Calculated properties

MgSn3PbSe3Te2 in Cm was studied in DFT (PBE) (remark: doubtful: the cell and its end members may not have kept one structure), where its E_mix (ref. MgPb4Se3Te2 and MgSn4Se3Te2, both Cm) equals -1.670 meV atom⁻¹.